DFT results

clean tungsten (110) surface, reaction Ta(NtBu)(NMe2)3 → C10H26N4Ta* + H* (by C-H scission; Ta(NtBu)(NMe2)3 = (tert-butylimido)tris(dimethylamido)tantalum) at a full inhibitor layer of (dimethylamino)trimethylsilane (bound by SiMe3(NMe2) → SiC5H14N* + ½ H2; 2.0 per nm²), 1.48 nm² cell; optB88-vdW//r²SCAN+rVV10 (remark: not checked against measurements; the inhibitors move aside, over an unknown barrier); ETS − E(separated reactants): 0.65 eV; transition-state energy relative to the adsorbed state: 1.62 eV; inhibitor-induced shift in transition-state energy (inhibited minus uninhibited surface, each at its best site): 3.91 eV; adsorbed-product state energy with respect to the isolated reactants: -0.47 eV
clean copper (111) surface, reaction HfCl4 → HfCl3* + Cl* at a full inhibitor layer of butylamine (bound by BuNH2 → C4H10N* + ½ H2; 6.1 per nm²), 1.48 nm² cell; optB88-vdW//r²SCAN+rVV10 (remark: not checked against measurements; an inhibitor lifts off the surface, over an unknown barrier; from a constrained structure, not a true saddle; includes a rearrangement of the surface; the inhibitors move aside, over an unknown barrier); ETS − E(separated reactants): 0.22 eV; transition-state energy relative to the adsorbed state: 0.62 eV; inhibitor-induced shift in transition-state energy (inhibited minus uninhibited surface, each at its best site): 0.92 eV
amorphous SiO2 with 4.1 OH per nm², reaction O-[C3H9Si]* + Zr(NMe2)4 → O-Zr(NMe2)3* + [C3H9Si]NMe2 (Zr(NMe2)4 = tetrakis(dimethylamido)zirconium) at a full inhibitor layer of (dimethylamino)trimethylsilane (bound by SiMe3(NMe2) + H* → SiC3H9* + C2H7N; 2.8 per nm²), less one molecule per cell,, 1.45 nm² cell; optB88-vdW//r²SCAN+rVV10 (remark: not checked against measurements; one patch of a glass that a learned potential made; the slab has a lower form); ETS − E(separated reactants): 1.27 eV; transition-state energy relative to the adsorbed state: 2.32 eV; adsorbed-product state energy with respect to the isolated reactants: -0.07 eV; net reaction energy with reactants and products at infinite separation: -0.60 eV
clean ruthenium (0001) surface, reaction [C5H14NSi]* + Ta(NMe2)5 → NMe2* + [C5H14NSi]Ta(NMe2)4* (Ta(NMe2)5 = pentakis(dimethylamido)tantalum) at a full inhibitor layer of (dimethylamino)trimethylsilane (bound by SiMe3(NMe2) → SiC5H14N* + ½ H2; 1.9 per nm²), 1.57 nm² cell; rev-vdW-DF2//r²SCAN+rVV10 (remark: not checked against measurements; from a constrained structure, not a true saddle); ETS − E(separated reactants): 2.89 eV; transition-state energy relative to the adsorbed state: 3.43 eV
a-WO3 surface (4.1 OH nm⁻²) representing the native oxide of tungsten, reaction [C5H13O2Si]* + Ru(tmm)(CO)3 → [C5H13O2Si]Ru(tmm)(CO)2* + CO (Ru(tmm)(CO)3 = tricarbonyl(trimethylenemethane)ruthenium) at a full inhibitor layer of trimethoxy(propyl)silane (bound by Si(nPr)(OMe)3 + H* → SiC5H13O2* + CH4O; 2.0 per nm²), 1.46 nm² cell; rev-vdW-DF2//r²SCAN+rVV10 (remark: not checked against measurements; an unconfirmed saddle; one patch of a glass that a learned potential made); ETS − E(separated reactants): 1.62 eV; transition-state energy relative to the adsorbed state: 2.11 eV
amorphous Al2O3 with 7.2 OH per nm², reaction O-[C3H9Si]* + MoO2Cl2 → O-MoO2Cl* + [C3H9Si]Cl at a full inhibitor layer of (diethylamino)trimethylsilane (bound by SiMe3(NEt2) + H* → SiC3H9* + C4H11N; 2.7 per nm²), less one molecule per cell,, 1.11 nm² cell; rev-vdW-DF2//r²SCAN+rVV10 (remark: not checked against measurements; one patch of a glass that a learned potential made; the slab has a lower form); ETS − E(separated reactants): 0.27 eV; transition-state energy relative to the adsorbed state: 1.23 eV; adsorbed-product state energy with respect to the isolated reactants: -0.60 eV; net reaction energy with reactants and products at infinite separation: -0.21 eV
a-HfO2 slab with 6.7 surface OH per nm², reaction O-H* + HfCl4 → O-HfCl3* + HCl at a full inhibitor layer of ethanol (bound by EtOH + OH* → C2H5O* + H2O; 5.9 per nm²), 1.19 nm² cell; HSE06-D3(BJ)//r²SCAN+rVV10 (remark: not checked against measurements; one patch of a glass that a learned potential made); ETS − E(separated reactants): 0.81 eV; transition-state energy relative to the adsorbed state: 1.55 eV; inhibitor-induced shift in transition-state energy (inhibited minus uninhibited surface, each at its best site): 2.57 eV; adsorbed-product state energy with respect to the isolated reactants: -0.72 eV; net reaction energy with reactants and products at infinite separation: -0.06 eV
non-crystalline SiBCN with 8 atom % H (represented by Si28B24N54C8H10), reaction Si-N + NH3 → Si-NH2 + H-N of one molecule with one Si-N bond, at one 1.75 Å bond picked as typical, with the attacked Si bonded to 4 N, and the leaving N to 3 Si at angles of 99° and 125° to the bond; r²SCAN+rVV10 (remark: barely checked against measurements; the glass is a bond-switching model; this glass's gap and easiest reactions may be those of defects; probably about 0.2 eV too low, to judge by coupled cluster on molecules; the attacked bond doesn't fully break); ΔE‡ (relative to the separated gas molecule and glass): 4.05 eV; transition-state energy above the molecule's lowest state beside the bond: 4.70 eV
amorphous MoO3 surface bearing 4.1 OH groups per square nanometer, a model of the native oxide on Mo metal, reaction O-[C3H9Si]* + MoO2Cl2 → O-MoOCl2(O[C3H9Si])* at a full inhibitor layer of (dimethylamino)trimethylsilane (bound by SiMe3(NMe2) + H* → SiC3H9* + C2H7N; 2.7 per nm²), less one molecule per cell,, 1.46 nm² cell; r²SCAN+rVV10 (remark: not checked against measurements; from a constrained structure, not a true saddle; one patch of a glass that a learned potential made); ETS − E(separated reactants): 1.40 eV; transition-state energy relative to the adsorbed state: 2.37 eV
hydroxylated monoclinic ZrO2(-111), with 4.5 bridging OH per nm², reaction O-H* + Ru(tmm)(CO)3 → O-Ru(CO)3(tmm·H)* (Ru(tmm)(CO)3 = tricarbonyl(trimethylenemethane)ruthenium) at a full inhibitor layer of 3-hexyne (bound by hexyne + H* → C6H11*; 3.0 per nm²), 1.33 nm² cell; HSE06-D3(BJ)//r²SCAN+rVV10 (remark: not checked against measurements; a higher saddle may lie on the way); ETS − E(separated reactants): 3.20 eV; transition-state energy relative to the adsorbed state: 3.63 eV; inhibitor-induced shift in transition-state energy (inhibited minus uninhibited surface, each at its best site): 3.02 eV
clean molybdenum (110) surface, reaction Ru(EtCp)2 → Ru(EtCp)* + EtCp* (Ru(EtCp)2 = bis(ethylcyclopentadienyl)ruthenium) at a full inhibitor layer of pyridine (bound by pyridine → C5H4N* + ½ H2; 4.6 per nm²), 1.54 nm² cell; r²SCAN+rVV10 (remark: not checked against measurements; from a constrained structure, not a true saddle); ETS − E(separated reactants): 6.37 eV; transition-state energy relative to the adsorbed state: 7.14 eV; inhibitor-induced shift in transition-state energy (inhibited minus uninhibited surface, each at its best site): 8.85 eV
native copper oxide modeled as Cu2O(100) with 5.6 bridging OH nm⁻², reaction Ru(tmm)(CO)3 → Ru(tmm)(CO)2* + CO (Ru(tmm)(CO)3 = tricarbonyl(trimethylenemethane)ruthenium) at a full inhibitor layer of (dimethylamino)trimethylsilane (bound by SiMe3(NMe2) + H* → SiC3H9* + C2H7N; 2.8 per nm²), less one molecule per cell,, 1.43 nm² cell; HSE06-D3(BJ)//r²SCAN+rVV10 (remark: not checked against measurements); ETS − E(separated reactants): 1.46 eV; transition-state energy relative to the adsorbed state: 2.28 eV; inhibitor-induced shift in transition-state energy (inhibited minus uninhibited surface, each at its best site): 0.43 eV; adsorbed-product state energy with respect to the isolated reactants: 1.11 eV; net reaction energy with reactants and products at infinite separation: 0.85 eV
amorphous Si3N4, reaction Si-N + NH3 → Si-NH2 + H-N of one molecule with one Si-N bond, at one 1.74 Å bond picked as typical, with the attacked Si bonded to 4 N, and the leaving N to 3 Si at angles of 118° and 124° to the bond; r²SCAN+rVV10 (remark: barely checked against measurements; a learned potential made the glass; other bonds change too; probably about 0.2 eV too low, to judge by coupled cluster on molecules; the highest of 2 saddles; the attacked bond doesn't fully break; a higher saddle may lie on the way); ΔE‡ (relative to the separated gas molecule and glass): 3.06 eV
bare Co(0001), reaction Hf(NMe2)4 → C8H23HfN4* + H* (by C-H scission; Hf(NMe2)4 = tetrakis(dimethylamido)hafnium) at a full inhibitor layer of (dimethylamino)trimethylsilane (bound by SiMe3(NMe2) → SiC5H14N* + ½ H2; 2.0 per nm²), less one molecule per cell,, 1.47 nm² cell; r²SCAN+rVV10 (remark: not checked against measurements; an unconfirmed saddle); ETS − E(separated reactants): -0.55 eV; transition-state energy relative to the adsorbed state: 0.61 eV
clean TiN(100), reaction Hf(NMe2)4 → C8H23HfN4* + H* (by C-H scission, on the surface's metal atoms; Hf(NMe2)4 = tetrakis(dimethylamido)hafnium) at a full inhibitor layer of butanethiol (bound by BuSH → C4H9S* + ½ H2; 5.6 per nm²), less one molecule per cell,, 1.78 nm² cell; rev-vdW-DF2//r²SCAN+rVV10 (remark: not checked against measurements; from a constrained structure, not a true saddle; the reference layer relaxed to a lower form); ETS − E(separated reactants): 3.04 eV; inhibitor-induced shift in transition-state energy (inhibited minus uninhibited surface, each at its best site): 4.54 eV
stepped Si(001)-(2×1) with rebonded SB steps, H-terminated except at the reaction site, reaction SiHCl3(g) → SiHCl2* + Cl* (dissociative adsorption) at the two atoms of the upper terrace's last dimer (bare Si and bare Si), 4.73 nm² cell; HSE06-D3(BJ)//r²SCAN+rVV10 with a ωB97M-V cluster correction (remark: r2SCAN+rVV10 missed its lab check on barriers; a bare dimer is flat rather than buckled in some state); saddle-point energy relative to the separated reactants: -0.23 eV; reverse barrier: 2.26 eV
a-Si:H (10% H, H12Si108 cell), reaction Si-Si + H2O → Si-OH + H-Si of one molecule with one Si-Si bond, at one 2.35 Å bond picked as typical, with the attacked Si bonded to 4 Si, and the leaving Si to 4 Si at angles of 98°, 100° and 102° to the bond; rev-vdW-DF2 on r²SCAN+rVV10 geometries (remark: barely checked against measurements; a learned potential made the glass; other bonds change too; some cells of the glass have a lower form; probably about 0.2 eV too low, to judge by coupled cluster on molecules; the highest of 3 saddles); ΔE‡ (relative to the separated gas molecule and glass): 1.87 eV
hydrogenated amorphous silicon carbide (SiC:H) with 42% H (modelled as Si40C44H60), reaction Si-CH3 + HF → Si-F + CH4 of one molecule with one Si-CH3 bond, at one 1.89 Å bond picked for a low product, with the attacked Si bonded to 4 C, and the leaving C to 3 H and 1 Si at angles of 104°, 109° and 122° to the bond; r²SCAN on r²SCAN+rVV10 geometries (remark: barely checked against measurements; the glass is a bond-switching model; probably about 0.2 eV too low, to judge by coupled cluster on molecules); ΔE‡ (relative to the separated gas molecule and glass): 1.58 eV; transition-state energy above the molecule's lowest state beside the bond: 1.89 eV
Si42C10O64 model of amorphous silicon oxycarbide containing 9 at.% carbon and no hydrogen, reaction Si-C + HF → Si-F + H-C of one molecule with one Si-C bond, at one 1.97 Å bond picked for a low transition state, with the attacked Si bonded to 2 O and 2 C, and the leaving C to 4 Si at angles of 84°, 104° and 129° to the bond; rev-vdW-DF2 on r²SCAN+rVV10 geometries (remark: barely checked against measurements; the glass is a bond-switching model; probably about 0.2 eV too low, to judge by coupled cluster on molecules); ΔE‡ (relative to the separated gas molecule and glass): 0.82 eV; transition-state energy above the molecule's lowest state beside the bond: 1.31 eV
a-TiO2 slab with 4.1 surface OH per nm², reaction Ru(tmm)(CO)3 → Ru(tmm)(CO)2* + CO (Ru(tmm)(CO)3 = tricarbonyl(trimethylenemethane)ruthenium) at a full inhibitor layer of bis(dimethylamino)dimethylsilane (bound by SiMe2(NMe2)2 + H* → SiC4H12N* + C2H7N; 2.0 per nm²), less one molecule per cell,, 1.46 nm² cell; ωB97M-V//r²SCAN+rVV10 (remark: not checked against measurements; one patch of a glass that a learned potential made); ETS − E(separated reactants): 0.82 eV; transition-state energy relative to the adsorbed state: 1.68 eV; adsorbed-product state energy with respect to the isolated reactants: 0.42 eV; net reaction energy with reactants and products at infinite separation: 0.43 eV
amorphous-phase MgSiO3, reaction Si-O + NH3 → Si-NH2 + H-O of one molecule with one Si-O bond, at one 1.61 Å bond picked as typical, with the attacked Si bonded to 4 O, and the leaving O to 1 Si and 3 Mg at angles of 82°, 99° and 113° to the bond; rev-vdW-DF2 on r²SCAN+rVV10 geometries (remark: barely checked against measurements; a learned potential made the glass; other bonds change too; probably about 0.2 eV too low, to judge by coupled cluster on molecules; the search is unsure in glasses with a metal; the attacked bond doesn't fully break); ΔE‡ (relative to the separated gas molecule and glass): 2.51 eV
amorphous SiO_x (x = 1.75) in a supercell of composition Si40O70, reaction Si-O + H2O → Si-OH + H-O of one molecule with one Si-O bond, mean over 3 typical bonds; rev-vdW-DF2 on r²SCAN+rVV10 geometries (remark: barely checked against measurements; the glass is a bond-switching model; probably about 0.2 eV too low, to judge by coupled cluster on molecules; a higher saddle may lie on the way; at some sites a higher saddle may lie on the way); ΔE‡ (relative to the separated gas molecule and glass): 1.33 eV; transition-state energy above the molecule's lowest state beside the bond: 1.76 eV
hydrogenated amorphous silicon carbonitride (SiCN:H) with 21% H (modelled as Si46N32C26H28), reaction Si-H + HF → Si-F + H2 of one molecule with one Si-H bond, mean over 3 typical bonds; r²SCAN on r²SCAN+rVV10 geometries (remark: barely checked against measurements; the glass is a bond-switching model; this glass's gap and easiest reactions may be those of defects; probably about 0.2 eV too low, to judge by coupled cluster on molecules); ΔE‡ (relative to the separated gas molecule and glass): 1.20 eV; transition-state energy above the molecule's lowest state beside the bond: 1.75 eV